Simulation summary

* TaSnS4 (space group P21/m), sheet, 1 layer: MVS (remark: doubtful) average DOS within approximately ±0.2 eV of the Fermi level 0.209 states/eV per atom
* LaIrAl₃ (space group I4mm, no. 107), (100) facet, 4.3 Å thick film: vdW-DF-C09 average DOS within approximately ±0.2 eV of the Fermi level 0.652 states/eV per atom
* IrAlO₄ (space group Cmmm, no. 65), (100) facet, 6.2 Å thick film: DFT-PBEsol average DOS within approximately ±0.2 eV of the Fermi level 0.449 states/eV per atom
* CrAl₃ (space group P6₃/mmc, no. 194): WC average DOS within approximately ±0.2 eV of the Fermi level 0.443 states/eV per atom, degree of spin polarisation around EF 0.39 %, largest on-site spin moment 2.350 Bohr magnetons